compound	space group	case	functional	result
Fe4Ga2O9	Cc	-	r2SCAN+U	net spin moment 0.0 μB/atom
Ca6Pb5	No. 72	-	r2SCAN+rVV10	crystallographic density Dx 6.18 g cm⁻³; energy relative to competing phases 52 meV per atom; cohesive energy 3.24 eV/atom; density of states at the Fermi level 0.40 per eV per atom
Ag2InGaTe2Se2	C2	neutral Se vacancy	r2SCAN	change in total supercell magnetisation on introducing a vacancy 0.00 Bohr magnetons
Ni2SiO4	No. 227	-	HSE06	theoretical minimum direct band gap 4.98 eV